trigonal GaBiSeO6 [P312, no. 149] by HSE06+BSE → index of refraction n at a wavelength of 589 nm accounting for electron-hole attraction 2.414
CuAu-ordered Ga0.5Al0.5N, pressure: 7.5 GPa by HSE06+BSE → index of refraction n at a wavelength of 589 nm accounting for electron-hole attraction 2.363
cubic ordered Sr0.25Ca0.75F2 [Pm-3m, no. 221] by G0W0+BSE → index of refraction n at a wavelength of 589 nm accounting for electron-hole attraction 1.516
orthorhombic AlBN2 [Pmc2_1, no. 26], (100) in-plane biaxial strain of -1.2% by HSE06+BSE → index of refraction n at a wavelength of 589 nm accounting for electron-hole attraction 2.264
cubic HfSr6O8 [Fm-3m, no. 225] by HSE06+BSE → index of refraction n at a wavelength of 589 nm accounting for electron-hole attraction 1.910
trigonal ZnO (zinc oxide) [P3m1, no. 156] by G0W0+BSE → index of refraction n at a wavelength of 589 nm accounting for electron-hole attraction 2.156 [observed: ZnO (zincite, P63mc): refractive index = 2]
InAl2N3 [P-3m1] by HSE06+BSE → index of refraction n at a wavelength of 589 nm accounting for electron-hole attraction 2.502
YGaAlN3 [P63mc], on the lattice of ScGaAlN3 by HSE06+BSE → index of refraction n at a wavelength of 589 nm accounting for electron-hole attraction 2.530
NiAs-type magnesium sulfide by HSE06+BSE → index of refraction n at a wavelength of 589 nm accounting for electron-hole attraction 2.507 [observed: MgS (Fm-3m): refractive index = 2.268 (at 589 nm, 298 K)]
2H-silicon carbide [P6_3mc, no. 186], (11-20) in-plane biaxial strain of -1.5% by HSE06+BSE → index of refraction n at a wavelength of 589 nm accounting for electron-hole attraction 2.715 [observed: unstrained SiC (2H, P63mc): refractive index = 2.6686 (at 500 nm)]
monoclinic TaLaMg2O6 [C2/m, no. 12] by HSE06+BSE → index of refraction n at a wavelength of 589 nm accounting for electron-hole attraction 2.110
ZnGaAlS4 [I-4] by HSE06+BSE → index of refraction n at a wavelength of 589 nm accounting for electron-hole attraction 2.497